Calculated properties

We ran LDA on Al2 In1 N1 P2 in Imm2 (+3% (001) biaxial strain, out-of-plane dimension fixed) and found that its E(ε) − E(0) is 21.29 meV/atom and its direction-averaged in-plane stress σ$_{ip}$ (positive for tension) is 6.090 GPa.